{"compound": "In2Al4PSb5", "space_group": "P3m1", "method": "HSE06", "calculated min. direct gap [eV]": 0.269, "median energy of optical excitations [eV]": 4.011}
{"compound": "Ag2HgSiSe3Te", "space_group": "Cm", "system": "-1.5% (010) biaxial strain", "method": "HSE06", "calculated bandgap [eV]": 0.86}
{"compound": "HfTi3WC5", "space_group": "R3m", "method": "PET-OMat-S (machine-learned potential)", "lowest q = 0 optical phonon frequency ν_opt (minus sign if imaginary) [cm^-1]": 74.22}
{"compound": "Cu5Al3", "space_group": "P3m1", "method": "r2SCAN", "volume per atom [A^3/atom]": 13.0}